{"formula": "AlIn₃Sc₃N₇", "sg": "Cm", "xc": "DFT (PBEsol)", "V/N [Å3/atom]": 11}
{"formula": "Ti₃WSi₄", "sg": "Pmm2", "case": "at p = 8 GPa", "xc": "PET-OMat-S (machine-learned potential)", "V/N [Å3/atom]": 14}
{"formula": "In₅Al₃O₁₂", "sg": "P1", "xc": "DFT (PBE)", "V/N [Å3/atom]": 11}
{"formula": "ZrNaS₂", "sg": "R3m", "xc": "DFT (PBE)", "V/N [Å3/atom]": 20}
{"formula": "AlScLa₂O₆", "sg": "P4/mmm", "case": "at p = 1.5 GPa", "xc": "DFT (PBE)", "V/N [Å3/atom]": 12}
{"formula": "Co₉NbTa₂", "sg": "P4/mmm", "case": "at p = 15 GPa", "xc": "DFT (PBEsol)", "V/N [Å3/atom]": 11}
{"formula": "HgCd₅STe₅", "sg": "Cm", "xc": "PET-OMat-S (machine-learned potential)", "V/N [Å3/atom]": 35}
{"formula": "W3TiSi5", "sg": "Cm", "xc": "DFT-LDA", "V/N [Å3/atom]": 14}